r2SCAN molecular dynamics run on O-modified Cu(111) (4.6 O nm⁻² added to the bare surface), recoil ejection of Cu from the surface, Cu given 6.947 eV along the outward surface normal, 9 Cu-Cu and 1 Cu-O bonds to the rest of the surface, Δz = 1.10 Å below the highest atom, 0.66 nm² cell, 0 K, single run finished: magnetic moment within the Cu's atomic spheres (at 13.01 fs) = 0.00 μB, magnetic moment within the Cu's atomic spheres (at 23.59 fs) = 0.00 μB, magnetic moment within the Cu's atomic spheres (at 36.99 fs) = 0.00 μB, magnetic moment within the Cu's atomic spheres (at 49.1 fs) = 0.00 μB, magnetic moment within the Cu's atomic spheres (at 65.36 fs) = 0.00 μB, magnetic moment within the Cu's atomic spheres (at 83.3 fs) = 0.00 μB